First-principles data

Within HSE06, KCr3S5 in C2/m is found to have a computed least direct gap of 2.35 eV.
tetragonal O4 Rb2 U1 in #139 was studied in r²SCAN shifted to the HSE06 gap with spin–orbit coupling, where its onset of direct absorption at 1 per μm equals 3.84 eV, its computed onset above band gap equals 0.59 eV, its onset of direct absorption at 10 per μm equals 4.47 eV, its direct absorption at 589 nm equals 0.00 per μm and its efficiency of an ideal solar cell 0.5 μm thick by direct absorption equals 0.3 %.
monoclinic B1 C1 Hf4 S2 in #10 was studied in r2SCAN, where its states at the Fermi level per eV per atom of its element (Hf 5d) equals 0.45, its states at the Fermi level per eV per atom of its element (B 2p) equals 0.11, its states at the Fermi level per eV per atom of its element (C 2p) equals 0.069 and its states at the Fermi level per eV per atom of its element (S 3p) equals 0.089.
Within r2SCAN, tetragonal Ca1 La2 N1 Si1 in #123 is found to have a formation energy of -0.95 eV/atom.
tetragonal Ba1 Cu1 Mg1 in #139 was studied in r2SCAN, where its interband ε2 (3 eV) equals 5.0 and its interband ε2 (5 eV) equals 2.5.
tetragonal B2 Fe1 Mn1 Y1 in #119 was studied in r2SCAN, where its log moment slope with log volume equals 0.78 and its hydrostatic bulk modulus equals 122 GPa.
monoclinic C1 Si2 Y6 in #14 was studied in r2SCAN, where its elastic constant (C44) equals 59.9 GPa, its elastic constant (C55) equals 41.3 GPa, its elastic constant (C66) equals 41.6 GPa, its elastic constant (C15) equals -3.3 GPa, its elastic constant (C25) equals 1.9 GPa and its elastic constant (C35) equals -2.1 GPa.
Within r²SCAN+rVV10 shifted to the HSE06 gap, orthorhombic As1 Bi1 Cu2 Rb4 in #38 is found to have a refractive index at long wavelengths of 2.57, an electronic permittivity of 6.60, a refractive index at 589 nm of 3.28, a birefringence at long wavelengths of 0.355, a birefringence at 589 nm of 0.607 and an onset of direct absorption at 1 per μm of 2.11 eV.
Within r²SCAN+rVV10, rhombohedral Am1 I6 Na1 Rb2 in #166 is found to have a sizes of spin moments (with spin-orbit coupling, Am) of 5.80 μB and a net spin moment (with spin-orbit coupling) of 5.87 μB per formula unit.
Within r2SCAN, Pd2AgGa8 in C2/m is found to have an absorption of a small sphere in water (400 to 700 nm) of 9.1 μm²/μm³ and an absorption of a small sphere in water (700 to 1350 nm) of 2.5 μm²/μm³.
monoclinic Cu1 La2 Mn1 O6 in #12 was studied in HSE06, where its sizes of the largest moments within atomic spheres (Mn) equals 2.68 μB and its sizes of the largest moments within atomic spheres (Cu) equals 0.75 μB.
tetragonal Ca2 Ga4 Pd1 Zn3 in #115 was studied in r2SCAN, where its permittivity at 633 nm (ε1) equals -17 and its permittivity at 633 nm (ε2) equals 14.